DFT results

crystal; space group; system; method; remark; result
AuRb3Ge4; Pmmn, orthorhombic; temperature: 300; DFT (r2SCAN); -; "lattice thermal conductivity along the most conductive direction at 300 K (BTE, r2SCAN) 0.80 W m-1 K-1; isotopically pure average lattice thermal conductivity at 300 K (r2SCAN, BTE) 0.54 W m-1 K-1; r2SCAN BTE 4ph share of heat-carrying phonon scattering at T = 300 K 16.0 %; cutoff MFP giving half of the total lattice thermal conductivity at 300 K by the BTE with the r2SCAN meta-GGA 14.3 nm; κph,a (300 K, r2SCAN BTE) 0.44 W m-1 K-1; lattice thermal conductivity along the b axis at 300 K (BTE, r2SCAN) 0.36 W m-1 K-1"
V3CP; Cmcm, orthorhombic; temperature: 300; DFT (r2SCAN); "without scattering by electrons; metallic, and in good metals electrons carry most of the heat; the lattice part leaves out scattering by electrons, so may be too high"; "lattice thermal conductivity along the most conductive direction at 300 K (BTE, r2SCAN) 17.76 W m-1 K-1; isotopically pure average lattice thermal conductivity at 300 K (r2SCAN, BTE) 14.59 W m-1 K-1; κph,a (300 K, r2SCAN BTE) 17.47 W m-1 K-1; lattice thermal conductivity along the b axis at 300 K (BTE, r2SCAN) 8.44 W m-1 K-1; lattice thermal conductivity κL in the c direction at 300 K from the phonon BTE with the r2SCAN functional 17.76 W m-1 K-1"
CoHfSi3; Cmmm, orthorhombic; temperature: 300; DFT (r2SCAN); "without scattering by electrons; metallic, and in good metals electrons carry most of the heat; the lattice part leaves out scattering by electrons, so may be too high"; "lattice thermal conductivity along the most conductive direction at 300 K (BTE, r2SCAN) 14.55 W m-1 K-1; isotopically pure average lattice thermal conductivity at 300 K (r2SCAN, BTE) 12.49 W m-1 K-1; κph,a (300 K, r2SCAN BTE) 14.55 W m-1 K-1; lattice thermal conductivity along the b axis at 300 K (BTE, r2SCAN) 9.37 W m-1 K-1; lattice thermal conductivity κL in the c direction at 300 K from the phonon BTE with the r2SCAN functional 13.01 W m-1 K-1"
Cs2PdAs2; Cmcm; temperature: 300; r2SCAN+rVV10; -; "lattice thermal conductivity along the most conductive direction at 300 K (BTE, r2SCAN) 1.00 W m-1 K-1; isotopically pure average lattice thermal conductivity at 300 K (r2SCAN, BTE) 0.70 W m-1 K-1; r2SCAN BTE 4ph share of heat-carrying phonon scattering at T = 300 K 16.0 %; cutoff MFP giving half of the total lattice thermal conductivity at 300 K by the BTE with the r2SCAN meta-GGA 8.2 nm; κph,a (300 K, r2SCAN BTE) 0.63 W m-1 K-1; lattice thermal conductivity along the b axis at 300 K (BTE, r2SCAN) 0.47 W m-1 K-1"
Al3AuTa2; P6_3/mmc, hexagonal; temperature: 300; DFT (r2SCAN); "without scattering by electrons; metallic, and in good metals electrons carry most of the heat; the lattice part leaves out scattering by electrons, so may be too high"; "lattice thermal conductivity along the most conductive direction at 300 K (BTE, r2SCAN) 13.71 W m-1 K-1; isotopically pure average lattice thermal conductivity at 300 K (r2SCAN, BTE) 11.43 W m-1 K-1; κph,a (300 K, r2SCAN BTE) 10.29 W m-1 K-1; lattice thermal conductivity along the b axis at 300 K (BTE, r2SCAN) 10.29 W m-1 K-1; lattice thermal conductivity κL in the c direction at 300 K from the phonon BTE with the r2SCAN functional 13.71 W m-1 K-1"